Simulation summary

cubic ordered Ga0.75Al0.25P (P-43m, #215), valence-band holes by PBEsol on HSE06 bands + SOC → carrier drift mobility (300 K) 200 cm²/(V s), weighted mobility μ_w at 300 K 210 cm²/(V s), diffusivity D (T = 300 K) 5.2 cm²/s, τ_m(300 K) 62 fs, acoustic-mode share of the electrical resistance to the nearest 5 per cent 30, conductivity effective mass m*_c at T = 300 K 0.55 m0
zinc blende AlSb, conduction-band electrons by PBEsol on HSE06 bands + SOC (remark: The power factor isn't converged with the carriers' mesh of wavevectors) → carrier drift mobility (300 K) 380 cm²/(V s), weighted mobility μ_w at 300 K 590 cm²/(V s), diffusivity D (T = 300 K) 9.8 cm²/s, τ_m(300 K) 76 fs, acoustic-mode share of the electrical resistance to the nearest 5 per cent 35, conductivity effective mass m*_c at T = 300 K 0.35 m0
rock salt MgS (Fm-3m, #225), conduction-band electrons by PBEsol on HSE06 bands → carrier drift mobility (300 K) 170 cm²/(V s), weighted mobility μ_w at 300 K 100 cm²/(V s), diffusivity D (T = 300 K) 4.4 cm²/s, τ_m(300 K) 33 fs, acoustic-mode share of the electrical resistance to the nearest 5 per cent 0.00, conductivity effective mass m*_c at T = 300 K 0.35 m0
HfSiO4 (I41/amd), holes by PBEsol on HSE06 bands (remark: Along at least one direction, the mobility isn't converged; The power factor isn't converged with the carriers' mesh of wavevectors) → carrier drift mobility (300 K) 7.1 cm²/(V s), weighted mobility μ_w at 300 K 47 cm²/(V s), diffusivity D (T = 300 K) 0.18 cm²/s, τ_m(300 K) 9.5 fs, conductivity effective mass m*_c at T = 300 K 2.3 m0, DOS effective mass including valley degeneracy at 300 K 3.5 m0
SO3 (P21/c), holes by PBEsol on HSE06 bands (remark: At their thermal speed the carriers would travel less than 0.5 nm between collisions, so transport in bands, which the calculation assumes, doesn't hold) → carrier drift mobility (300 K) 2.5 cm²/(V s), weighted mobility μ_w at 300 K 25 cm²/(V s), diffusivity D (T = 300 K) 0.065 cm²/s, τ_m(300 K) 6.8 fs, acoustic-mode share of the electrical resistance to the nearest 5 per cent 10, conductivity effective mass m*_c at T = 300 K 4.7 m0
tetragonal GeS2 (I-42d, #122), valence-band holes by PBEsol on HSE06 bands + SOC (remark: The power factor isn't converged with the carriers' mesh of wavevectors) → carrier drift mobility (300 K) 31 cm²/(V s), weighted mobility μ_w at 300 K 29 cm²/(V s), diffusivity D (T = 300 K) 0.80 cm²/s, τ_m(300 K) 18 fs, acoustic-mode share of the electrical resistance to the nearest 5 per cent 5, conductivity effective mass m*_c at T = 300 K 1.0 m0
delafossite AgAlO2 (R-3m, #166), conduction-band electrons by PBEsol on HSE06 bands → carrier drift mobility (300 K) 130 cm²/(V s), weighted mobility μ_w at 300 K 70 cm²/(V s), diffusivity D (T = 300 K) 3.4 cm²/s, τ_m(300 K) 41 fs, acoustic-mode share of the electrical resistance to the nearest 5 per cent 20, conductivity effective mass m*_c at T = 300 K 0.54 m0
chalcopyrite CuAlSe2 (I-42d), electrons by PBEsol on HSE06 bands → drift mobility along the a axis at 300 K 1200 cm²/(V s), 300 K charge-carrier drift mobility parallel to the c-axis 1200 cm²/(V s)
ZrSiO4 (I41/amd), holes by PBEsol on HSE06 bands (remark: Along at least one direction, the mobility isn't converged) → carrier drift mobility (300 K) 10 cm²/(V s), weighted mobility μ_w at 300 K 70 cm²/(V s), diffusivity D (T = 300 K) 0.26 cm²/s, τ_m(300 K) 13 fs, conductivity effective mass m*_c at T = 300 K 2.4 m0, DOS effective mass including valley degeneracy at 300 K 3.6 m0
chalcopyrite-type ZnSiP2, valence-band holes by PBEsol on HSE06 bands + SOC (remark: The power factor isn't converged with the carriers' mesh of wavevectors) → carrier drift mobility (300 K) 400 cm²/(V s), weighted mobility μ_w at 300 K 140 cm²/(V s), diffusivity D (T = 300 K) 10 cm²/s, τ_m(300 K) 110 fs, acoustic-mode share of the electrical resistance to the nearest 5 per cent 10, conductivity effective mass m*_c at T = 300 K 0.50 m0
anatase TiO2 (I41/amd, #141), valence-band holes by PBEsol on HSE06 bands (remark: The power factor isn't converged with the carriers' mesh of wavevectors) → drift mobility along the a axis at 300 K 17 cm²/(V s), 300 K charge-carrier drift mobility parallel to the c-axis 33 cm²/(V s)
1T-HfSe2, valence-band holes by PBEsol on HSE06 bands + SOC → carrier drift mobility (300 K) 88 cm²/(V s), weighted mobility μ_w at 300 K 34 cm²/(V s), diffusivity D (T = 300 K) 2.3 cm²/s, τ_m(300 K) 19 fs, acoustic-mode share of the electrical resistance to the nearest 5 per cent 0.00, conductivity effective mass m*_c at T = 300 K 0.38 m0